DFT results

| Crystal | Space group | Method | Mass density [g/cm3] | Decomposition energy (negative if stable) [meV atom⁻¹] | Cohesive energy [eV/atom] | Total density of states (TDOS) at E$_F$ [per eV per atom] |
|---|---|---|---|---|---|---|
| Au$_2$TcTl$_5$ | P4/nmm, #129 | r2SCAN | 12.34 | 84 | 2.90 | 0.49 |